With GFN1-xTB (tight binding), we obtain for a neutral Cu interstitial in Si13C3 [Pm] (32-atom cell) a density of states N(E) averaged over approximately E<sub>F</sub> ± 0.4 eV of 0.158 states/eV per atom.

With PBEsol, we obtain for carbon incorporated on the nitrogen sublattice (C<sub>N</sub>) (next to 2 Hf and 4 Ti) in ordered Hf<sub>0.5</sub>Ti<sub>0.5</sub>N [P4/mmm] (25% C) a density of states N(E) averaged over approximately E<sub>F</sub> ± 0.4 eV of 0.347 states/eV per atom.

With PBE, we obtain for neutral hydrogen in an interstitial position (H<sub>i</sub>) in fcc Ni (27-atom cell) a density of states N(E) averaged over approximately E<sub>F</sub> ± 0.4 eV of 1.485 states/eV per atom and a largest atomic spin magnetic moment of 0.665 Bohr magnetons.

Calculations on a neutral carbon vacancy (V<sub>C</sub>) (site 2 of 2) in CSi<sub>3</sub> [P3m1] (under -0.5% of biaxial strain in the (0001) plane, 32-atom cell) with r2SCAN (remark: doubtful: a label or description may not fit the structure that was computed) yield a density of states N(E) averaged over approximately E<sub>F</sub> ± 0.4 eV of 0.157 states/eV per atom.

With LDA, we obtain for neutral antisite arsenic on the platinum sublattice (As<sub>Pt</sub>) in PtAs<sub>2</sub> [P-3m1] (27-atom cell) a density of states N(E) averaged over approximately E<sub>F</sub> ± 0.4 eV of 0.444 states/eV per atom.

Calculations on Sc<sub>6</sub>CdIn [P-6m2] with r2SCAN (remark: doubtful) yield a density of states N(E) averaged over approximately E<sub>F</sub> ± 0.4 eV of 1.221 states/eV per atom.

With PBEsol, we obtain for Zr6AlSn [Pm-3] a density of states N(E) averaged over approximately E<sub>F</sub> ± 0.4 eV of 1.193 states/eV per atom.

Calculations on nitrogen incorporated on the carbon sublattice (N<sub>C</sub>) (3-fold site) in NbSiC<sub>2</sub> [R3m] (1 in 14) with PBE yield a density of states N(E) averaged over approximately E<sub>F</sub> ± 0.4 eV of 0.436 states/eV per atom.